First-principles data

Formula & Symmetry & System & Functional & Remark & Result \\
\hline
amorphous Si2N2O & - & one N2 molecule, at one cell's lowest site, centred 2.38 Å from the nearest atom of the undisturbed glass, closest contact N to O 2.51 Å & r²SCAN+rVV10 & not checked against measurements; a learned potential made the glass; for the intact gas, which may also react with the glass & solution energy (from the free gas, negative if bound) 0.75 eV; zero-point correction to the solution energy 0.06 eV \\
CoSi₂ (cobalt disilicide) & Fm-3m, no. 225 & Liᵢ center & DFT-r2SCAN & not checked against measurements & solution energy (against bulk Li) -0.16 eV \\
TiO₂ in non-crystalline form & - & one Ne atom, at one cell's lowest site, centred 2.39 Å from the nearest atom of the undisturbed glass, closest contact Ne to O 2.51 Å & PBE0-D3(BJ) on r²SCAN+rVV10 geometries & not checked against measurements; a learned potential made the glass & solution energy (from the free gas, negative if bound) 0.30 eV \\
Si₃₀C₁₀O₅₅H₃₀ model of organosilicate glass (SiCOH) with a methyl-to-silicon ratio of 1:3 & - & one He atom, at one cell's lowest site, centred 2.74 Å from the nearest atom of the undisturbed glass, closest contact He to H 2.76 Å & PBE0-D3(BJ) on r²SCAN+rVV10 geometries & not checked against measurements; the glass is a bond-switching model & solution energy (from the free gas, negative if bound) -0.05 eV \\
extra Cu in BPSG doped at 3 B and 2 P per 14 Si & - & charge +1, Fermi level at mid-gap, mean over cells' lowest sites & PBEsol on r²SCAN geometries & not checked against measurements; the glass is a bond-switching model & solution energy (against bulk Cu) 1.34 eV; solution energy (against a free Cu atom) -2.73 eV \\
NiSi & Pnma & Ga on Ni's site & RPBE on r²SCAN geometries & not checked against measurements & solution energy (against bulk Ga and bulk Ni) 2.62 eV \\
amorphous Si₂₈B₆P₄O₇₅ (BPSG, 3 B : 2 P : 14 Si) & - & one He atom, at one cell's lowest site, centred 3.08 Å from the nearest atom of the undisturbed glass, closest contact He to O 3.08 Å & PBE0-D3(BJ) on r²SCAN+rVV10 geometries & not checked against measurements; the glass is a bond-switching model & solution energy (from the free gas, negative if bound) -0.06 eV \\
Mo_i in amorphous AlN & - & charge +1, Fermi level at mid-gap, mean over cells' lowest sites & r²SCAN+rVV10 on r²SCAN geometries & not checked against measurements; a learned potential made the glass & solution energy (against bulk Mo) 3.20 eV; solution energy (against a free Mo atom) -2.78 eV \\
ZrB₂ (zirconium diboride) & P6/mmm, no. 191 & Ni_Zr center, rich limits set by the pure elements or spontaneous vacancies, ignoring other compounds & PBEsol on r²SCAN geometries & not checked against measurements; may not be converged with the cell's size & solution energy (Zr-rich, Ni from bulk Ni) 4.71 eV; solution energy (B-rich, Ni from bulk Ni) 1.47 eV \\
Mo_i in amorphous In₂O₃ & - & charge 0, mean over cells' lowest sites & DD-PBE0 on r²SCAN geometries & not checked against measurements; a learned potential made the glass; charge or spin leaves the guest in some cells; an electronic state is unsure & solution energy (against a free Mo atom) -5.23 eV \\
TiSi₂ (titanium disilicide) & Fddd, no. 70 & Ru_Si center, rich limits set by the pure elements or spontaneous vacancies, ignoring other compounds & PBEsol on r²SCAN geometries & not checked against measurements & solution energy (Ti-rich, Ru from bulk Ru) 0.56 eV; solution energy (Si-rich, Ru from bulk Ru) 1.56 eV \\
Al₂SiO₅ in non-crystalline form & - & one triplet O2 molecule, at one cell's lowest site, centred 2.38 Å from the nearest atom of the undisturbed glass, closest contact O to Al 2.54 Å & r²SCAN on r²SCAN+rVV10 geometries & not checked against measurements; a learned potential made the glass; bonds of the glass change; the search can miss sites where the gas takes an electron or reacts; counted from a lower form of the glass & solution energy (from the free gas, negative if bound) 0.58 eV \\
Al3Sc & Pm-3m & Mo on Sc's site, rich limits set by the pure elements or spontaneous vacancies, ignoring other compounds & PBEsol on r²SCAN geometries & not checked against measurements & solution energy (Al-rich, Mo from bulk Mo) -0.21 eV; solution energy (Sc-rich, Mo from bulk Mo) 1.68 eV \\
amorphous SiO2 of low density & - & one H2 molecule, at one cell's lowest site, centred 3.14 Å from the nearest atom of the undisturbed glass, closest contact H to O 2.87 Å & PBE0-D3(BJ) on r²SCAN+rVV10 geometries & not checked against measurements; the glass is a bond-switching model & solution energy (from the free gas, negative if bound) -0.14 eV \\
OSG network (SiCOH) of composition Si₂₇C₁₈O₄₅H₅₄ with 1.5 silicon atoms per CH3 group & - & one H2O molecule, at one cell's lowest site, centred 1.96 Å from the nearest atom of the undisturbed glass, closest contact H to O 2.15 Å & PBE0-D3(BJ) on r²SCAN+rVV10 geometries & not checked against measurements; the glass is a bond-switching model & solution energy (from the free gas, negative if bound) -0.43 eV \\
Ru_i in amorphous ZrO₂ & - & charge -1, Fermi level at mid-gap, mean over cells' lowest sites & HSE06 on r²SCAN geometries & not checked against measurements; a learned potential made the glass & solution energy (against a free Ru atom) -0.70 eV \\
TiAlN₂ & I4₁/amd, no. 141 & Mnᵢ center, an ordered alloy & DFT-r2SCAN & not checked against measurements & solution energy (against bulk Mn) 7.82 eV \\
NiAl (nickel monoaluminide) & Pm-3m, no. 221 & Li_Al center, rich limits set by the pure elements or spontaneous vacancies, ignoring other compounds & RPBE on r²SCAN geometries & not checked against measurements & solution energy (Ni-rich, Li from bulk Li) -0.35 eV; solution energy (Al-rich, Li from bulk Li) 0.69 eV \\
AuAl₂ (purple plague) & Fm-3m, no. 225 & Nᵢ center, most stable site, N taken from N2 gas & RPBE on rescaled r²SCAN geometries & not checked against measurements & solution energy (without zero-point energy) 1.70 eV; solution energy (with zero-point energy from r2SCAN) 1.71 eV \\
Ti2N & P42/mnm & Co on Ti's site, rich limits set by the pure elements or spontaneous vacancies, ignoring other compounds & PBEsol on r²SCAN geometries & not checked against measurements & solution energy (Ti-rich, Co from bulk Co) 2.41 eV; solution energy (N-rich, Co from bulk Co) 0.20 eV \\
non-crystalline SiBCN with 8 atom % H (represented by Si₂₈B₂₄N₅₄C₈H₁₀) & - & one triplet O2 molecule, at one cell's lowest site, centred 2.66 Å from the nearest atom of the undisturbed glass, closest contact O to H 2.27 Å & r²SCAN on r²SCAN+rVV10 geometries & not checked against measurements; the glass is a bond-switching model; the search can miss sites where the gas takes an electron or reacts; another electronic state may be lower; a lower site may be missing & solution energy (from the free gas, negative if bound) -0.13 eV \\
RuAl (ruthenium aluminide) & Pm-3m, no. 221 & Ag_Al center & optB86b-vdW on r²SCAN geometries & not checked against measurements & solution energy (against bulk Ag and bulk Al) 3.27 eV \\
Os & P63/mmc & O trapped at a vacancy, O next to 3 Os, including the vacancy's formation, O taken from O2 gas & PBEsol on rescaled r²SCAN geometries & not checked against measurements & solution energy (without zero-point energy) 2.40 eV; solution energy (with zero-point energy from r2SCAN) 2.45 eV \\
added Tl atom in a-SiN:H (H content 20 at.%) & - & charge 0, mean over cells' lowest sites & HSE06 on r²SCAN geometries & not checked against measurements; the glass is a bond-switching model; the guest binds to a flaw of the glass in some cells & solution energy (against a free Tl atom) 0.01 eV \\